Simulation summary

| compound | space group | case | method | remark | result |
|---|---|---|---|---|---|
| single Sb adatom at a type-A step edge (square microfacet) of Rh(111) | - | - | RPBE | - | energy at the lower step edge relative to the terrace -0.827 eV |
| solid Y2O3 | Ia-3 | etch reaction 1/2 Y2O3(s) + 3 HCl(g) + N2H4(g) → YCl3(N2H4)(g) + 1.5 H2O(g) | rev-vdW-DF2//r2SCAN+rVV10 | only r2SCAN+rVV10 has a lab check's verdict | overall reaction energy, normalized per atom removed -0.31 eV |
| polar orthorhombic (Pca21) Hf0.5Zr0.5O2 with Sr on 6.25% of the cation sites and Nb on 12.5% of the cation sites | - | stress-free, one quasi-random Hf13Zr13Nb4Sr2O64 cell | LDA | not checked against measurements | ε∞ (mean) 5.49 |
| indium zinc oxide (amorphous, 1 In per 3 Zn) | - | O atom (bonded to 2 In and 2 Zn; 3.14 Å from the defect) at an O vacancy holding one H (charge +1; as H on metal; the missing O was bonded to 3 In and 1 Zn; nearest metals In at 2.0 Å, In at 2.3 Å, Zn at 2.6 Å, In at 2.7 Å and In at 3.6 Å) | r²SCAN | not checked against measurements; a learned potential made the glass; without the cell's charged background, about 0.2 eV higher per unit of positive charge; with the core hole its sign may differ | initial-state chemical shift of the O 1s binding energy from its mean in the defect-free film 0.01 eV; O 1s binding energy shift without final-state effects, relative to the same atom in the absence of the defect 0.05 eV |
| GaAs | - | Na at the Ga position (NaGa), charge-state-specific ground-state geometry | DD-r2SCAN | the spin is unsure | trap level Et − Ev (0/-) 0.22 eV; pressure coefficient of the (0/-1) transition level relative to the valence band maximum -5 meV/GPa; shift per unit pressure of the (0/-1) trap depth measured from the conduction band edge, EC − ET 119 meV/GPa |
| La,H-codoped polar orthorhombic HfO2 (Pca2₁) with La on 6.25% of cation sites and H on 3.12% of anion sites | - | stress-free, Hf30La2O62H2 SQS supercell, one configuration | r2SCAN+rVV10 | - | effective coordination number of H 2.8; average bond length lav of H 2.086 Å |
| the gas-phase protolysis Ta(CH3O)2F3 + CH3OH → Ta(CH3O)3F2 + HF | - | - | collision-limit rate theory on CCSD(T)//ωB97X-D3(BJ) | the same calculation in ωB97M-V missed its lab check on rates; no saddle was found, and the real rate may be far lower | log10 k∞ at 100 °C (upper limit, k∞ in cm³ molecule⁻¹ s⁻¹) -13.4; log10 k∞ at 200 °C (upper limit, k∞ in cm³ molecule⁻¹ s⁻¹) -12.8; log10 k∞ at 300 °C (upper limit, k∞ in cm³ molecule⁻¹ s⁻¹) -12.4; log10 k∞ at 400 °C (upper limit, k∞ in cm³ molecule⁻¹ s⁻¹) -12.1 |
| Si2CN4 | Aea2 | Re at the C position (ReC) | HSE06 | spin-orbit coupling matters here, and is left out; less sure for a partly filled d or f shell; a charge may not be stable; the carriers may be the host's own; the host's gap may be too narrow | trap level Et − Ev (3+/2+) 0.27 eV; trap depth Ec − Et (3+/2+) 5.51 eV; trap level Et − Ev (-/2-) 4.62 eV; trap depth Ec − Et (-/2-) 1.16 eV; trap level Et − Ev (2-/3-) 4.67 eV; trap depth Ec − Et (2-/3-) 1.11 eV |